Task: estimate the rVV10 result for P substituting for Se (site 2 of 6) in HfZrTaSe6 (space group P3m1) (1 in 24).
Answer: substitution energy 1.6 eV

Task: estimate the AM05 result for AuBe₁₂ (space group I4/mmm).
Answer: density of states within about 0.4 eV of the Fermi level 0.238 states/eV per atom

Q: What does r2SCAN give for Pt substituting for In in InNbO4 (space group P2/c) (1 in 8)?
A: The substitution energy is 4.7 eV.

Task: estimate the HSE06 result for the neutral molybdenum vacancy (Vac_Mo) in FeMoV₆ (space group P4/mmm) (32-atom host supercell, chemical potentials taken from the elemental phases) (remark: doubtful: it includes the strain energy of another functional's geometry).
Answer: formation energy 4.2 eV

Task: estimate the r2SCAN result for silicon-site tin (SnSi) (site 2 of 4) in P₄RuSi₄ (space group P1) (1 in every 16 substituted).
Answer: substitution energy 0.9 eV

Task: estimate the PBEsol result for the (001) surface plane of AgGaOS (space group P2₁/c) (14.6 Å thick film).
Answer: ionization potential 6.1 eV

Q: What does HSE12 give for GeGaSbSe (space group P3m1) (remark: doubtful: the result may owe much to the strain of another method's geometry)?
A: The mean electron effective mass is 0.16 electron masses.

Task: estimate the optPBE-vdW result for the (11-20) surface plane of AlAs₄In₃ (space group P3m1) (4.2 Å thick film).
Answer: electron affinity 3.7 eV